DFT results

trigonal Mo2Nb2CN3 (P3m1, No. 156), +1.2% strain applied along the [0001] axis / DFT (PBEsol) / cell volume per atom 10 Å3/atom
tetragonal TiCa2O4 (I4/mmm, No. 139) / MACE-MPA-0 (machine-learned potential) / cell volume per atom 13 Å3/atom
tetragonal Pb5S2SeTe2 (I4mm, No. 107) / DFT-LDA / cell volume per atom 29 Å3/atom
cubic AlCoRuZr (F-43m, No. 216) / MACE-MPA-0 (machine-learned potential) / cell volume per atom 15 Å3/atom